crystal & symmetry & system & theory & remark & principal value of A(⁶⁹Ga) closest to zero [MHz] & intermediate-magnitude principal value of the ⁶⁹Ga hyperfine tensor [MHz] & largest-magnitude principal value of the ⁶⁹Ga hyperfine tensor [MHz] \\
\hline
wurtzite gallium nitride & - & Ti at an interstitial site, charge +1, spin 3/2, about C3v symmetry, nucleus: Ga with 4 N at 1.84 to 2.05 Å and 1 Ti at 2.34 Å, 2.34 Å from the atom with the most spin, mean of 3 alike & DFT-HSE06 & the ground state is unsure; the isotropic part lacks core polarization & 45.9 & 46.2 & 65.5 \\
beta-gallium oxide & - & Cr substituting for Ga, charge +1, spin 1, on the Ga site with 6 O at a mean 2.00 Å, about Cs symmetry, nucleus: Ga with 6 O at 1.93 to 2.10 Å, 3.06 Å from the atom with the most spin, mean of 2 alike & DFT-HSE06 & the isotropic part lacks core polarization & 31.1 & 31.2 & 35.4 \\
IGZO & P2/m & Sn substituting for Ga next to N substituting for O, Ga and Zn ordered in rows, charge +1, spin 1/2, on the O site with 2 Ga and 2 Zn at a mean 2.03 Å, about C1 symmetry, nucleus: Ga with 4 O at 1.86 to 2.23 Å and 1 N at 1.92 Å, 1.92 Å from the atom with the most spin & DFT-HSE06 & the isotropic part lacks core polarization & -99.5 & -101 & -104 \\